Calculated properties

Crystal; Symmetry; Functional; E_mix (ref. Al2PAs and Ga2PAs, both Pmc21) [meV/atom]
Ga3AlP2As2; Pm, No. 6; vdW-DF; 1.312